First-principles data

crystal	functional	result
film of FeNi3(110) [Pm-3m] on InGaAs2(112) [P-4m2] [zincblende (110)]	r²SCAN+rVV10	smallest cross-interface atomic separation 2.34 Å; dipole-induced potential shift at the interface 0.19 eV
Cr(110) on Y2Si2O7(110) (thortveitite structure)	r²SCAN+rVV10 with HSE06 band edges	n-SBH 1.92 eV